DFT results

| compound | space group | system | method | remark | result |
|---|---|---|---|---|---|
| orthorhombic RuN2 | Pnnm, #58 | nitrogen-site carbon (CN), 25% C | DFT-PBEsol | - | electronic DOS in a window of about ±0.4 eV centered on the Fermi energy 0.409 states/eV per atom |
| monoclinic K2NaTlI4 | P2/m, #10 | iodine-site sulfur (SI) (next to 3 K, 2 Na and 1 Tl), 1 in 16 | DFT-HSE06 | - | unit-cell edge length a 8.509 Å; length of lattice vector b 4.890 Å; lattice parameter c 8.519 Å; average of the 6 shortest interatomic distances from the doping site 3.147 Å; atomic volume change ΔΩ/Ω0 -2.379 % |
| hexagonal Na2TaVSe4(11-20) surface | P-6m2, #187 | 8.6 Å film | HISS | - | conduction band minimum below the vacuum level 4.1 eV |
| monoclinic Bi2STeI2 | Pm, #6 | two-dimensional crystal, 3 layers | rVV10 | doubtful | conduction band minimum below the vacuum level 5.6 eV |
| rhombohedral Na2PbCdCl6 | R3, #146 | sodium-site magnesium (MgNa) (site 1 of 2), 1 in 8 | DFT (LDA) | doubtful: it includes the strain energy of another functional's geometry | substitution energy E_sub 1.2 eV |
| cubic Li2PdSb | F-43m, #216 | neutral antimony-site vacancy (VSb), 32-atom cell | r²SCAN+SOC | - | electronic DOS in a window of about ±0.4 eV centered on the Fermi energy 0.312 states/eV per atom |
| orthorhombic MnCr2TeO8(100) surface | Cmmm, #65 | 9.5 Å film | MS0 | not the ground state | total magnetic moment per atom 0.6 μB per atom |
| HfNb2Al4 | I4/mmm | - | BEEF-vdW | - | calculated energy band gap 0.0 eV |
| orthorhombic Ba2CuGe3 | Fmmm, #69 | neutral germanium-site vacancy (VGe) (site 2 of 2), 24-atom cell | DFT-HSE06 | - | electronic DOS in a window of about ±0.4 eV centered on the Fermi energy 0.314 states/eV per atom |
| Pt6PdAl | P4/mmm | neutral Al vacancy, 32-atom cell | MS-B86bl | - | electronic DOS in a window of about ±0.4 eV centered on the Fermi energy 0.966 states/eV per atom |
| monoclinic KIrTe2 | C2/m, #12 | - | MACE-MPA-0 (machine-learned potential) | - | V/N 29 Å³/atom |
| Zr4ZnIn | C2/m | (100) surface, 14.6 Å film | HISS | doubtful: it includes the strain energy of another functional's geometry | surface energy σ 2.4 J/m^2 |
| cubic Fe | Fm-3m, #225 | - | DFT (LDA) | - | electronic DOS in a window of about ±0.4 eV centered on the Fermi energy 1.634 states/eV per atom |
| tetragonal Hf2Ti4In2C | I4/mmm, #139 | neutral hafnium interstitial (Hf_i), 36-atom cell, from the pure elements | BEEF-vdW | doubtful: it includes the strain energy of another functional's geometry | E_form 4.5 eV |
| rhombohedral Ir4Co(10-11) surface | R-3m, #166 | 9.3 Å film | DFT-r2SCAN | doubtful | WF 5.2 eV |
| orthorhombic Sc5BiTe4 | Immm, #71 | neutral nitrogen interstitial (N_i), 30-atom cell, from the pure elements | DFT-HSE06 | doubtful: it includes the strain energy of another functional's geometry | E_form -2.2 eV |